Simulation summary

| Compound | Space group | System | Theory | Remark | Result |
|---|---|---|---|---|---|
| 4H-SiC(0001) with 1 ML of OH atop the surface Si atoms | - | band of the bend of OH bonded to Si (7 modes per cell) at the reacting site before the step O-H* + Hf(NMe2)4 → O-Hf(NMe2)3* + HNMe2, lateral cell size 1.0 nm² | r2SCAN+rVV10 | not checked against measurements; an idealized termination | IR band intensity per simulation cell (electric field along the surface normal) 230 km/mol |
| amorphous hydrogenated silicon carbide (a-SiC:H) containing 42 at.% hydrogen (Si40C44H60 model) | - | reaction Si-CH3 + HBr → Si-Br + CH4 of one molecule with one Si-CH3 bond, site picked for a low product: 1.89 Å bond, attacked Si coordinated by 4 C, leaving C coordinated by 3 H and 1 Si at 104°, 109°, 122° to the bond | PBE0-D3(BJ) on r2SCAN+rVV10 geometries | the glass is a bond-switching model; the highest of 2 saddles; a higher saddle may lie on the way | theoretical Γ-point band gap of the cell at the transition state 4.35 eV |
| HBr adsorbed on fluorinated anatase TiO2(001) with 4.7 terminal F per nm² | - | molecularly adsorbed at 0.78 per nm² | r2SCAN+rVV10 | the real surface's reconstruction is left out | deformation energy of the surface 0.70 eV; adsorbate distortion energy 0.06 eV; E_int between the deformed adsorbate and surface -1.22 eV; nonlocal dispersion contribution to the adsorption energy -0.22 eV; ΔZPVE upon adsorption 0.05 eV; highest harmonic vibrational frequency of the adsorbate 1808 cm⁻¹ |
| amorphous InGaO_x (In/Ga = 1/2) | - | O atom (bonded to 3 Ga; 3.79 Å from the defect) at interstitial H (charge -1; as H on metal; nearest metals Ga at 1.8 Å, In at 2.0 Å, In at 2.1 Å, Ga at 3.0 Å and Ga at 3.6 Å) | LAK on r2SCAN geometries | such values missed their lab check; a learned potential made the glass; usually not the lowest form at this charge | ¹⁷O quadrupolar coupling constant C_Q 4.54 MHz |
| amorphous In2O3 | - | O atom (bonded to 4 In; to 3 In without the defect; 3.38 Å from the defect) at an O vacancy with one H 3.8 Å away (charge -1; as H on metal; the missing O was bonded to 3 In; the metals nearest to the vacant site are In at 1.8 Å, In at 1.9 Å, In at 2.2 Å, In at 3.5 Å and In at 3.5 Å) | r2SCAN | such values missed their lab check; a learned potential made the glass; it may ionize in a larger cell; metals trap two of the electrons, and in HSE06 such forms are almost never as stable as charge +1; the sign means little, as η is near 1 | ¹⁷O quadrupolar coupling constant C_Q -2.34 MHz; EFG asymmetry parameter η 0.90 |
| CH3CH2I* dissociation to CH2CH2I* + H* on Cl/Mo(110) with 8.9 Cl atoms/nm² | - | simulation cell of 1.12 nm² in the surface plane | harmonic transition-state theory on r2SCAN+rVV10//rev-vdW-DF2 | the same calculation in rev-vdW-DF2 missed its lab check on clean surfaces' barriers; the layer rearranges into a higher form than its reference, and a lower one may exist; the barrier may be too high, as the path starts above the reactants' lowest state | log10 of the reverse reaction rate per site in s⁻¹ at unit coverages and 300 °C 8.5 |
| amorphous phase of In-Ga-Zn-O with 3:2:1 cation stoichiometry | - | O atom (bonded to 2 In and 2 Ga; 2.59 Å from the defect) at an O vacancy holding one H (charge +1; as H on metal; the missing O was bonded to 2 In, 1 Ga and 1 Zn; nearest metals Ga at 1.8 Å, Zn at 2.1 Å, In at 2.2 Å, In at 2.5 Å and In at 3.4 Å) | LAK on r2SCAN geometries | such values missed their lab check; a learned potential made the glass | ¹⁷O quadrupolar coupling constant C_Q -1.90 MHz |
| diamond cubic Si | Fd-3m | Au on Si's site next to Se on Si's site, charge +1, spin 1, about C3v symmetry, nucleus: Si with 4 Si at 2.35 to 2.36 Å, 5.92 Å from the atom with the most spin, mean of 6 alike | r2SCAN on HSE06 geometries | the ground state is unsure | net spin within the atom's Voronoi cell 0.036 electrons |
| amorphous GaZnO_x (Ga/Zn = 1/2) | - | O atom (bonded to 1 Ga and 3 Zn; 3.59 Å from the defect) at interstitial H (charge -1; as H on metal; nearest metals Ga at 1.5 Å, Ga at 2.6 Å, Zn at 2.9 Å, Zn at 3.0 Å and Ga at 3.1 Å) | HSE06 on r2SCAN geometries | such values missed their lab check; a learned potential made the glass; usually not the lowest form at this charge; includes a lasting rearrangement of the glass | ¹⁷O quadrupolar coupling constant C_Q -2.78 MHz |
| Co growth on the Co(0001) surface by thermal ALD with Co(acac)2/O2/NH3 cycles | - | doses: 10 Pa for 2 s then 100 Pa for 10 s then 100 Pa for 10 s, with 5 s purges, acac: acetylacetonate | a mean-field microkinetic model on optB88-vdW//rev-vdW-DF2 (worse than guessing on published processes) | this model missed its lab check; the model has no sink for the precursor's carbon, so any that stays limits growth; no sign that the precursor is stable; saturation is unsure, as dense layers rebuild the surface | high-temperature end of the ALD window for a scan from 50 to 400 °C 400 °C |
| the aqueous cleavage of the Si-N bond of Si(NH2)F2-N(SiH3)2 (a cluster model of silicon nitride) by H2F3⁻ | - | 3 further explicit waters, etchant at 1 mol/L, associative path | B3LYP-D4/C-PCM | this method missed its lab check; ωB97M-V's Si-N barriers are far below those from measured etch rates | Gibbs free energy increase at 25 °C between the two points that define the ωB97M-V barrier 39.6 kJ mol⁻¹ |
| AlN (aluminium nitride) | - | substitutional mercury impurity at the aluminum site, charge 0, spin 1/2, about C3v symmetry, nucleus: Hg with 4 N at 2.16 to 2.27 Å, part of the defect, 2.27 Å from the atom with the most spin | HSE06 | the isotropic part lacks core polarization | A_iso(¹⁹⁹Hg) -1320 MHz; anisotropic ¹⁹⁹Hg hyperfine constant b (A∥ = a + 2b) 132 MHz |
| adsorbed SiH2I on tetragonal MoSi2(112) (Si termination, 6.5 Br/nm² preadsorbed) | - | simulation cell of 1.24 nm² in the surface plane | r2SCAN+rVV10//rev-vdW-DF2 | the same calculation in rev-vdW-DF2 missed its lab check on clean surfaces; the surface itself rearranges; the layer has a lower arrangement that the search missed | formation energy relative to SiH4(g), HI(g) and H2(g) -0.75 eV; ΔE_ads relative to the clean surface (positive = weaker adsorption) 1.07 eV |
| SiH3 on F-precovered Rh(111) (11.9 F/nm²) | - | simulation cell of 1.01 nm² in the surface plane | rev-vdW-DF2 | an adsorbed state may be short-lived | net Bader charge of the adsorbate 0.60 e; work-function difference between the surface with and without the adsorbate -0.56 eV; highest harmonic wavenumber of the adsorbate 2202 cm⁻¹ |
| ZnSe (zinc monoselenide) | - | substitutional lead impurity at the zinc site, total spin moment of 1 μB in the +1 charge state and 0 μB in the 0 charge state | DD-r2SCAN | such values missed their lab check | reorganization energy in charge state +1, from the optimized geometry of charge state 0 0.30 eV; dimensionless Huang–Rhys coupling constant S for the defect relaxing in charge state +1 from its charge 0 geometry 14; energy of the effective phonon mode at charge +1, 1D configuration coordinate for the +1/0 transition 20 meV; reorganization energy in charge state 0, from the optimized geometry of charge state +1 0.34 eV; dimensionless Huang–Rhys coupling constant S for the defect relaxing in charge state 0 from its charge +1 geometry 16; energy of the effective phonon mode at charge 0, 1D configuration coordinate for the +1/0 transition 20 meV |
| yttrium- and hydrogen-doped tetragonal Hf0.5Zr0.5O2 (space group P42/nmc) with Y on 3.12% of the cation sites and H on 1.56% of the anion sites | - | unstressed, disorder represented by a single Zr16Hf15YO63H quasirandom cell | r2SCAN+rVV10 | - | d_mean(H), bond length 2.152 Å |
| elementary step RuHF4* + H* → RuF4* + H2* on Al/Ru-terminated RuAl(110) | - | - | RPBE//rev-vdW-DF2 | this method puts whole depositions too far uphill | ΔE of reaction with adsorbates at infinite separation -0.07 eV |
| an O vacancy in amorphous In-Sn oxide (In:Sn = 5:1) | - | - | DD-PBE0 | a learned potential made the glass; leaves out levels buried in the valence band; some of its traps are shallow in r2SCAN, and may ionise in a larger cell | std. dev. over sites of the occupied defect KS level, charge 0 0.25 eV |
| non-crystalline InGaZnO4 formed by cooling at 3 kelvin per picosecond | - | Zn atom (bonded to 3 O at 1.88 to 1.95 Å), defect-free quenched configuration #6 | r2SCAN with semicore states | such values missed their lab check; a learned potential made the glass | QCC C_Q for Zn-67 55.4 MHz |
| H elimination from adsorbed SiHCl3 to adsorbed SiCl3 on Si-terminated ZrSi2(021) (lattice axes c < a < b) | - | - | harmonic transition-state theory on r2SCAN+rVV10//rev-vdW-DF2 | the same calculation in rev-vdW-DF2 missed its lab check on barriers | base-10 logarithm of the forward reaction rate constant in s⁻¹ at 200 °C 10.1; base-10 logarithm of the forward reaction rate constant in s⁻¹ at 300 °C 10.4; base-10 logarithm of the forward reaction rate constant in s⁻¹ at 400 °C 10.6; log10 of the reverse reaction rate per site in s⁻¹ at unit coverages and 300 °C -1.8; log10 of the reaction probability per incident gas molecule at 300 °C -2.4 |
| zircon-type ZrSiO4 | - | substitutional lanthanum impurity at the zirconium site, charge +1, spin 1, about C1 symmetry, nucleus: O with 1 Si at 1.65 Å and 1 Zr at 2.11 Å, with the most spin | r2SCAN on HSE06 geometries | the defect's images may have set the spin's place; in a test radical the isotropic part was over 25% off the all-electron value | ¹⁷O isotropic hyperfine coupling constant -39.3 MHz; anisotropic part b of the ¹⁷O hyperfine interaction (A∥ = a_iso + 2b) -40.0 MHz |
| an extra Co atom in hydrogenated amorphous silicon carbonitride (SiCN:H) with 21% H | - | Fermi level at mid-gap | HSE06 on r2SCAN geometries | not checked against measurements; the glass is a bond-switching model; the guest binds to a flaw of the glass in some cells | most stable charge state 0.00 e |
| gaseous ScCl3(NCMe) | - | name: (acetonitrile)trichloroscandium | binary-encounter-Bethe (BEB) theory on G0W0 levels//ωB97X-D3(BJ) | not checked against measurements | total electron-impact ionization cross section Q_ion(12 eV) 0.588 Å²; total electron-impact ionization cross section Q_ion(15 eV) 3.57 Å²; total electron-impact ionization cross section Q_ion(20 eV) 8.27 Å²; total electron-impact ionization cross section Q_ion(30 eV) 14.7 Å²; total electron-impact ionization cross section Q_ion(50 eV) 19.6 Å²; total electron-impact ionization cross section Q_ion(70 eV) 20.5 Å² |
| monoclinic HfO2 | P21/c | Pd on Hf's site, charge +2, spin 1, about C1 symmetry, nucleus: O with 1 Pd at 2.10 Å and 3 Hf at 2.20 to 2.46 Å, 3.14 Å from the atom with the most spin | r2SCAN on HSE06 geometries | - | ¹⁷O nuclear quadrupole coupling e²Qq/h -5.25 MHz; net spin within the atom's Voronoi cell 0.061 electrons |